gaseous AlOI, name: iodooxoaluminium; ωB97M-V without VV10//ωB97X-D3(BJ); dipole moment: 5.14 D
*Ti(C2H5)(CH3)Cl2 → *Ti(CH3)Cl2 + *C2H5 on the Al-terminated (110) facet of Al3Ti; harmonic transition-state theory on r2SCAN+rVV10//rev-vdW-DF2 (remark: the same calculation in rev-vdW-DF2 missed its lab check on barriers; may include the slab's own magnetism); log10 of the backward rate constant in s⁻¹ (300 °C, per site at unit coverages): 9.5
Ti-site Mo in amorphous Ru50Ti50, unweighted average over sites; r²SCAN (remark: not checked against measurements; a learned potential made the glass; only 1 site gave a value); substitution energy (against bulk Mo and bulk Ti): 1.17 eV
the reactant complex of the gas-phase ligand exchange SiH3N(CH3)2 + Al(CH3)3 → SiH3CH3 + Al(N(CH3)2)(CH3)2, singlet; PBE0-D3(BJ)//ωB97X-D3(BJ) (remark: not checked against measurements); enthalpy at 298 K relative to the separated reactants: -91.1 kJ/mol
InGaZnO4 (IGZO) (No. 10), Li_Zn-Zn_Ga complex, no cation disorder, lowest-energy defect geometry at each charge; r²SCAN (remark: one charge would lose its carrier to a band; not checked against measurements); transition level above valence band (0/-1): -0.42 eV; pressure coefficient of the transition level's height above the valence band (0/-1): -31 meV/GPa; pressure coefficient of the transition level's depth below the conduction band (0/-1): 51 meV/GPa
water-induced splitting of the Si–N linkage of Si(NHSiH3)2(NH2)-NH2 (a molecular model of silicon nitride) in aqueous media, 3 additional explicit water molecules, pure water, associative mechanism; LC-ωPBE-D3(BJ)/SMD//B3LYP-D4 (remark: this method missed its lab check; the change with temperature is unreliable; ωB97M-V's Si-N barriers are far below those from measured etch rates); log10 of the Eyring rate per bond in s⁻¹ (80 °C, in pure water): 0.1; log10 of the Eyring rate per bond in s⁻¹ (160 °C, in pure water): 0.9
initially clean m-HfO2(-111) with substitutional S_O at an areal density of 5.3 nm⁻², reaction O(surface) + 1/2 S2(g) → S(surface) + 1/2 O2(g), lateral cell area of 1.31 nm²; RPBE//r2SCAN+rVV10 (remark: not checked against measurements); mean reaction energy (from zero up to this coverage): 1.89 eV
Zn-Ti co-doped wurtzite Al0.75Sc0.25N with 8.33% Zn and 8.33% Ti on the cation sites, σ = 0, single SQS configuration, Al28Sc12Ti4Zn4N48; PBEsol; longitudinal sound speed along c at open circuit: 8.17 km/s
amorphous Al2O3 with 7.2 OH/nm², reaction O-H* + MoOF4 → O-MoOF3* + HF at a full inhibitor layer of aniline (bound by aniline + OH* → C6H6N* + H2O; 4.5 per nm²), lateral cell area: 1.11 nm²; r2SCAN+rVV10 (remark: not checked against measurements; includes a rearrangement of the surface; one patch of a glass that a learned potential made; other bonds change too; the slab has a lower form); reaction energy (from the separated reactants to the separated products): -0.23 eV
pseudomorphic Co on Pt(111), 3 monolayers; r2SCAN+rVV10 (remark: the slab's magnetism may be an artefact); work function: 4.33 eV; shortest distance from the first layer to substrate Pt: 2.60 Å; Bader charge per atom of the first layer: 0.27 e; magnitude of the top layer's Hirshfeld spin moment per atom: 2.01 μB; top layer's d-band centre relative to the Fermi level: -1.77 eV
H3O⁺-assisted hydrolytic Si–C bond rupture in aqueous medium (Si(OH)3-CH2SiH3 cluster for SiC or SiCO), extra explicit H2O: 3, etchant: 1 mol/L, mechanism: dissociative; LC-ωPBE-D3(BJ)/SMD//B3LYP-D4 (remark: this method missed its lab check; no saddle was found, so a constrained structure stands in for it; probably too high, as the hydronium must stay beside the bond); Gibbs energy of the fourth transition state relative to the separated reactants (Si-O forms, 25 °C): 137.1 kJ/mol
amorphous SiO2 with 4.1 OH per nm², etch step (*O)SiF3 + H2S(g) → *OH + SiF3(SH)(g) (H2S breaking the last Si-O back bond; once the site has reacted with 2 HF), at the Si that starts bonded to F at 1.56, F at 1.57, F at 1.57 and O at 1.60 Å, whose 1.60 Å bond breaks, 1.45 nm² cell; HSE06-D3(BJ)//r2SCAN+rVV10 (remark: not checked against measurements; one patch of a glass that a learned potential made; one site of one small amorphous model; the surface is metastable, as it has a lower form); adsorption energy before reaction (negative if bound): -0.45 eV; reaction energy (from the separated reactants to the separated products): 0.87 eV; reaction energy (from the separated reactants to the separated products, at the best site found): 0.68 eV; reaction energy (from the separated reactants to the adsorbed products, before desorption): 0.36 eV
the reaction AlH2I* → AlHI* + H* on Al/Ir-terminated IrAl(110); harmonic transition-state theory on RPBE//rev-vdW-DF2; log10 of the reaction probability per collision from the gas (300 °C): 0.0
zinc-blende Si0.5Ge0.5, point defect H_i, an ordered alloy, charge 0, spin 1/2, about C3v symmetry, nucleus: Si with 4 Ge at 2.40 to 2.42 Å, 2.41 Å from the atom with the most spin, mean of 3 alike; HSE06 (remark: this charge is never the stable one; probably depends on the cell's size; sensitive to the k-mesh; the isotropic part lacks core polarization); principal ²⁹Si hyperfine value (smallest in size): 1.18 MHz; principal ²⁹Si hyperfine value (middle in size): 2.34 MHz; principal ²⁹Si hyperfine value (largest in size): -7.42 MHz
conversion of the ring species cyclo[C(CH2CH3)(O)CCHCHCHCH]* to cyclo[C(CH2CH3)(O)CCCHCHCH]* with release of H* onto Mo(321); RPBE//rev-vdW-DF2; activation barrier from the adsorbed reactant: 0.78 eV
interstitial Al in amorphous ZrO2, charge state +3, averaged over cells; PBEsol on r2SCAN geometries (remark: not checked against measurements; a learned potential made the glass; a lower path may be missing); barrier to migrate 10 Å from its lowest site: 3.36 eV
amorphous HfO2 film with TaN(001) top and bottom electrodes and 4.8 × 10¹⁴ cm⁻² of extra oxygen, Ta atom (bonded to 2 O at 1.91 to 2.06 Å and 4 N at 2.07 to 2.36 Å; 0.7 Å outside the electrode's outer plane) in a stack; r2SCAN ΔSCF (remark: atoms' shifts narrowly missed their lab check; one small model of the interface; the stack has a lower, rebuilt form); difference of the Ta 4f binding energy from that of gaseous TaF5 (the solid's counted from the Fermi level, and the gas's from the vacuum level): -10.49 eV; core-level Ta 4f binding-energy shift (relative to the mean line inside the electrode): 1.36 eV
Se_i (within the layer) in free-standing single-layer InSe; rev-vdW-DF2 (remark: its spin or shape changed in this method; not checked against measurements); formation energy when neutral (from solid Se): 0.19 eV; formation energy when neutral (In-rich): 1.08 eV; formation energy when neutral (Se-rich): 0.19 eV
TiCl(NH2)2 + Cl channel of gas-phase TiCl2(NH2)2 dissociation; ωB97M-V//ωB97X-D3(BJ) (remark: not checked against measurements); bond dissociation energy at 0 K: 4.07 eV
a-SiOₓ (x = 1.5, Si44O66 model), one H2 molecule; r2SCAN on r2SCAN+rVV10 geometries (remark: not checked against measurements; the glass is a bond-switching model); solution energy at the lowest site (from the free gas, negative if bound, median over 5 cells): -0.05 eV
Chevrel phase LiMo6Se8 (R-3), r2SCAN structure; PBEsol + Boltzmann transport with a constant mean free path (remark: the same calculation in r2SCAN missed its lab check; the mean Hall coefficient's sign depends on the scattering that is assumed); apparent carrier density from the size of the mean Hall coefficient at 295 K: 3.51 ×10²² cm⁻³; Hall mobility at 295 K per nm of mean free path: 0.425 cm²/(V s)
polar orthorhombic (Pca2_1) Hf0.5Zr0.5O2, Al on 6.25% of cation sites, Ge on 3.12% of cation sites, compensating O vacancies on 1.56% of O sites, σ = 0, single SQS configuration, Zr15Hf14Al2GeO63; r2SCAN+rVV10; mean static permittivity (at fixed strain): 27.2; static permittivity along the long axis a (at fixed strain): 19.6; static permittivity along b (at fixed strain): 26.6; static permittivity along the polar axis c (at fixed strain): 35.4
SiI2 on Si-terminated hexagonal MoSi2(10-11); RPBE//rev-vdW-DF2 (remark: the same calculation in rev-vdW-DF2 missed its lab check on binding energies; the surface itself rearranges); harmonic free energy of adsorption at 10 Pa (200 °C): -0.25 eV; harmonic free energy of adsorption at 10 Pa (300 °C): 0.02 eV; harmonic free energy of adsorption at 10 Pa (400 °C): 0.29 eV
hexagonal lanthanum oxide, point defect Re_La, μi = μi(pure element) for every species; rev-vdW-DF2 with HSE06 band edges (remark: not checked against measurements); formation energy with Fermi level in mid gap: 7.18 eV; most stable charge with Fermi level in mid gap: 2 e